DFT results

* Rb$_{4}$W$_{4}$O$_{13}$ (space group P4/mmm): DFT-r2SCAN D$_{calc}$ 7.42 g/cc, E$_{hull}$ (compound itself excluded from the hull) 79 meV/atom, energy of cohesion 5.69 eV atom⁻¹, total density of states (TDOS) at E$_{F}$ 0.09 per eV per atom
* PdOsO$_{4}$ (space group Cmmm): DFT-r2SCAN D$_{calc}$ 9.14 g/cc, E$_{hull}$ (compound itself excluded from the hull) 30 meV/atom, energy of cohesion 4.80 eV atom⁻¹, total density of states (TDOS) at E$_{F}$ 0.24 per eV per atom
* Co$_{2}$CuBeSi$_{4}$ (space group R$\bar{3}$m): DFT-r2SCAN D$_{calc}$ 5.23 g/cc, E$_{hull}$ (compound itself excluded from the hull) 149 meV/atom, energy of cohesion 4.66 eV atom⁻¹, total density of states (TDOS) at E$_{F}$ 0.25 per eV per atom
* Pd$_{5}$AuSn$_{2}$ (space group Immm): DFT-r2SCAN D$_{calc}$ 12.18 g/cc, E$_{hull}$ (compound itself excluded from the hull) 26 meV/atom, energy of cohesion 4.23 eV atom⁻¹, total density of states (TDOS) at E$_{F}$ 0.34 per eV per atom
* BeTiN$_{2}$ (space group Pna2$_{1}$): DFT-r2SCAN D$_{calc}$ 3.65 g/cc, energy of cohesion 5.92 eV atom⁻¹
* Hf11Sn2N10 (space group P63/mmc): DFT-r2SCAN D$_{calc}$ 12.92 g/cc, E$_{hull}$ (compound itself excluded from the hull) 32 meV/atom, energy of cohesion 7.08 eV atom⁻¹, total density of states (TDOS) at E$_{F}$ 0.16 per eV per atom
* Rb$_{2}$AgVSe$_{4}$ (space group Fddd): r²SCAN+rVV10 D$_{calc}$ 4.45 g/cc, E$_{hull}$ (compound itself excluded from the hull) -27 meV/atom, energy of cohesion 3.58 eV atom⁻¹
* Ru2Al2Si (space group I4mm): DFT-r2SCAN D$_{calc}$ 7.18 g/cc, E$_{hull}$ (compound itself excluded from the hull) -30 meV/atom, energy of cohesion 5.67 eV atom⁻¹, total density of states (TDOS) at E$_{F}$ 0.06 per eV per atom